First-principles data

[the study of a defect (r2SCAN+rVV10, against HSE06's band edges)] S3Sb8Se9 [P-1, triclinic], substitutional P on the Se site (PSe): ΔE_f of the defect at midgap under optimal growth conditions for its formation = 0.64 eV
[the study of a defect (r2SCAN+rVV10, against HSE06's band edges)] BaS3Sn2 [P21/m, monoclinic], Cu interstitial (Cu(i)): ΔE_f of the defect at midgap under optimal growth conditions for its formation = 0.91 eV, ΔE_f of the interstitial (E_F at mid-gap, μ of the pure element) = 0.91 eV
[r2SCANh] Ca2Pt3Si [R-3m]: volume = 17.8 Å³/atom
[RPBE] GaGeHf(131) slab [Cmcm, orthorhombic]: energy of carbon adsorption with the revised Perdew–Burke–Ernzerhof (RPBE) functional = 2.25 eV